DFT results

Q: What does r²SCAN+rVV10 give for Ba$_{12}$Ga$_3$O$_4$ (space group Im$\bar{3}$)?
A: The mean Bader basin volume (Ba) is 34.5 Å³, the mean Bader basin volume (Ga) is 51.1 Å³ and the mean Bader basin volume (O) is 16.7 Å³.

Task: estimate the r²SCAN+U+rVV10 result for Cl$_8$Cu$_2$SnTl (space group P$\bar{1}$).
Answer: mean Bader basin volume (Tl) 32.1 Å³, mean Bader basin volume (Cu) 13.5 Å³, mean Bader basin volume (Sn) 12.5 Å³ and mean Bader basin volume (Cl) 28.6 Å³